First-principles data

Crystal; Space group; Method; Calculated band gap [eV]; experimental value
YRu₂In₂C; No. 123; WC; 0.0; -
RuGa2; Fddd; HSE06 hybrid DFT; 0.6; band gap = 0.42 eV
Cs4Cu3Ag; Pmm2; HSE06 hybrid DFT; 0.0; -
Ta₂Cu; No. 139; HSE06 hybrid DFT; 0.0; -